r2SCAN+rVV10 predicts that the reaction Si-Si + H2O → Si-OH + H-Si of one molecule with one Si-Si bond in amorphous H<sub>12</sub>Si<sub>108</sub> (a-Si:H, 10 at.% H) (at a 2.35 Å bond chosen as representative, where the Si under attack is bound to 4 Si and the departing Si to 4 Si, the latter's back bonds at 98°, 100° and 102° to the bond) (remark: not checked against measurements; a learned potential made the glass; some cells of the glass have a lower form) has an energy of the molecule beside the bond before it reacts (relative to the free gas and the empty glass) of 1.10 eV.